1. (100) AlIn2P2Sb surface (space group I4mm, no. 107), 3.7 Å thick layer: r2SCAN work function Φ 3.5 eV